At the HSE06+D3(BJ) level, Cd substituting for Sb (5-fold site) in a sheet of Sb2S3 (12.5% Cd) (remark: doubtful: the moment doesn't fit the electron count, so bands are partly filled on this k-mesh) shows a computed width of the largest electronic gap close to E$_{F}$ of 1.427 eV, a computed electronic gap between occupied and empty levels of 0.000 eV, a total spin moment m$_{s}$ of the cell of 0.500 Bohr magnetons and a maximum local spin moment of 0.101 Bohr magnetons.
At the rVV10 level, a nanosheet of ordered InSe$_{0.5}$S$_{0.5}$ (R3m) (2 layers thick) shows a cleaving energy of 0.3 J/m².
According to rVV10, a (10$\bar{1}$0) surface slab of CdSe (cadmium(II) selenide) (approx. thickness 8 Å, S instead of the outermost Se) has an ionization potential (IP) of 6.1 eV.
At the LDA (VWN) level, TaNb3N4 (C2) (remark: doubtful: it includes the strain energy of another functional's geometry) shows a ΔH$_{mix}$ relative to NbN (I41md) and TaN (I41md) of -2.365 meV atom⁻¹.
According to DFT-LDA, a neutral vacancy on the silicon sublattice (site 2 of 2) in PdPtSi$_{2}$ (Pmn2$_{1}$) (cell size N$_{atoms}$ = 32) has a DOS within ~0.4 eV of E$_{F}$ of 0.229 states/eV per atom.
According to DFT-LDA, a nanosheet of HfPtS$_{2}$Te$_{2}$ (Pm) (2 layers thick) (remark: doubtful) has an E$_{vac}$ − E$_{F}$ of 5.6 eV.
At the BLYP level, half-Heusler FeSbTi(110) surface (film thickness 8.3 Å) (remark: doubtful: it includes the strain energy of another functional's geometry) shows an E$_{surf}$ of 1.1 J/m².
At the GGA-PBEsol level, a (10-10) film of Li3LaBi2 (about 12 Å thick, with Ag for the outermost Li) shows an electron affinity (EA) of 4.5 eV.